First-principles data

r²SCAN gives tetragonal SrNiRuP2 (strontium nickel ruthenium phosphide) (I-4m2, no. 119) an imaginary part of the interband dielectric function at 3 eV of 8.3 and an imaginary part of the interband dielectric function at 5 eV of 6.9.

r²SCAN+U predicts that tetragonal RaFe2AmO5 (radium iron americium oxide) (P4/nmm, no. 129) has a convex hull distance ΔE_hull of 12 meV/atom, a ρ of 8.78 g/cm3 and a SOC-corrected formation energy of -2.408 eV per atom.

r²SCAN+U gives Ca3PuO6 (R-3) a saturation magnetization of 0.16 T.

r²SCAN+U+rVV10 gives trigonal KNaFe2Br8 (potassium sodium iron bromide) (P-3, no. 147) a net magnetization of 0.0 Bohr magnetons per atom.

r²SCAN gives orthorhombic K2Cr3As3 (potassium chromium arsenide) (Amm2, no. 38) a transport spin polarization Pt of -35 %.

r²SCAN+U predicts that BiMn2InO6 (R3) has an effective mass of conduction electrons within the a–b plane of 1.3 m_e and an electron effective mass along the c axis of 1.3 m_e.

r²SCAN gives orthorhombic ZrTiN (zirconium titanium nitride) (Pmmn, no. 59) an average Bader volume of Zr of 20.0 Å³, an average Bader volume of Ti of 11.4 Å³ and an average Bader volume of N of 11.9 Å³.

r²SCAN+rVV10 gives rock-salt BiLu (Fm-3m, no. 225) a volume-normalized absorption cross section of a small nanosphere in water (400–700 nm) of 11 μm²/μm³ and a volume-normalized absorption cross section of a small nanosphere in water (700–1350 nm) of 3.0 μm²/μm³.

r²SCAN gives tetragonal Hf2TiInC (hafnium titanium indium carbide) (P4/mmm, no. 123) a ħω_p (intraband, unscreened) of 3.04 eV, a lowest-energy plasmon of 16.22 eV, a solar absorptance αs (opaque) of 53 %, a luminous transmittance of a 10 nm thick film of 23 %, a hyperbolic spectral bandwidth Δ(ħω) of 0.00 eV and a mean imaginary part of the interband dielectric function from 800 to 2500 nm of 19.

r²SCAN gives tetragonal Ta4NiSi (tantalum nickel silicide) (I422, no. 97) a real permittivity ε′ at 633 nm of 2.6 and an absorptive part ε2 of the complex permittivity for 633 nm light of 19.

r²SCAN+rVV10 predicts that orthorhombic Cs2CoVSe4 (cesium cobalt vanadium selenide) (Fddd, no. 70) has a convex hull distance ΔE_hull of 0.0 meV/atom, a cohesive energy of the solid of 3.88 eV per atom and a ρ of 4.55 g/cm3.

r²SCAN gives tetragonal Pt7MgSb2P2 (I4/mmm, no. 139) a DOS at EF of 0.45 per eV per atom.

r²SCAN predicts that HfNbZn4 (F-43m) has a main component Vzz of the EFG tensor at Hf of -5.25 ×10²¹ V/m², a ηQ(Hf) of 0.00, a Hf NQCC (absolute value) of 428 MHz, a highest-frequency Hf NQR line of 91.7 MHz, a main component Vzz of the EFG tensor at Nb of -2.79 ×10²¹ V/m² and a ηQ(Nb) of 0.00.

r²SCAN predicts that monoclinic AgV3O8 (silver vanadium oxide) (C2/m, no. 12) has a main component Vzz of the EFG tensor at Ag of 7.17 ×10²¹ V/m² and a ηQ(Ag) of 0.99.

r²SCAN gives monoclinic Ti6N5 (titanium nitride) (C2/m, no. 12) (remark: metallic, and in good metals electrons carry most of the heat) a B/G of 1.54, a compressional wave velocity of 9.40 km s⁻¹, a vt of 5.55 km s⁻¹, an average sound velocity of 6.15 km s⁻¹, a Debye temperature (ΘD) of 841 K and a minimum lattice thermal conductivity of 2.4 W/(m·K).

r²SCAN gives Cu2InSe2S (Cc) a main component Vzz of the EFG tensor at In of -3.67 ×10²¹ V/m², a ηQ(In) of 0.95, an In NQCC (absolute value) of 68.5 MHz, a highest-frequency In NQR line of 10.5 MHz, a main component Vzz of the EFG tensor at S of -4.93 ×10²¹ V/m² and a ηQ(S) of 0.64.